Crystal	Space group	System	Method	Remark	Result
MgO	-	H-Ti pair (H_i–Ti_Mg), charge +1, atom: Mg with 1 H at 1.92 Å and 6 O at 2.05 to 2.26 Å, 1.9 Å from the defect	r2SCAN ΔSCF	such values missed their lab check, which had only other elements; the frozen core may make Mg's shifts 10 to 20% too large	core-level Mg 2p binding-energy shift (relative to the perfect crystal) 0.71 eV; initial-state part of the Mg 2p shift (relative to the perfect crystal) 0.76 eV; final-state (screening) part of the Mg 2p shift (relative to the perfect crystal) -0.05 eV
hexagonal BN	-	O-Mg pair (O_N–Mg_B), at the measured lattice, charge 0, atom: Mg with 3 N at 1.88 to 2.18 Å and 1 O at 1.92 Å, part of the defect	PBEsol ΔSCF on r2SCAN geometries	such values missed their lab check, which had only other elements; the frozen core may make Mg's shifts 10 to 20% too large	core-level Mg 2p binding-energy shift (relative to Mg on B's site at charge -1) 1.91 eV
zinc-blende GaAs	F-43m	Mg on Ga's site next to Se on As's site, charge 0, atom: Mg with 3 As at 2.53 Å and 1 Se at 2.59 Å, part of the defect	HSE06 ΔSCF on r2SCAN geometries	such values missed their lab check, which had only other elements; one k-point can split like atoms by about 0.3 eV; the frozen core may make Mg's shifts 10 to 20% too large	core-level Mg 2p binding-energy shift (relative to Mg on Ga's site at charge -1) 0.67 eV
m-ZrO2	-	Si-Mg pair (Si_Zr–Mg_Zr), charge -2, atom: Mg with 7 O at 2.01 to 2.43 Å and 1 Si at 2.87 Å, part of the defect	HSE06 ΔSCF on r2SCAN geometries	such values missed their lab check, which had only other elements; the frozen core may make Mg's shifts 10 to 20% too large	core-level Mg 2p binding-energy shift (relative to Mg on Zr's site at charge -2) 0.05 eV
4H-SiC	-	F-Mg pair (F_i–Mg_Si), 4H polytype, charge -1, on the Si site with 4 C at 1.88 to 1.89 Å, atom: Mg with 1 F at 1.77 Å, 4 C at 2.02 to 2.32 Å and 3 Si at 2.57 to 2.59 Å, part of the defect	PBEsol ΔSCF on r2SCAN geometries	such values missed their lab check, which had only other elements; the frozen core may make Mg's shifts 10 to 20% too large	core-level Mg 2p binding-energy shift (relative to Mg on Si's site at charge -2) 0.89 eV